formula, symmetry, case, functional, mean electron effective mass [m_e]
Al4Ga3As7, R3m, +2.25% shear strain between [1-100] and [0001], DFT-PBE, 0.06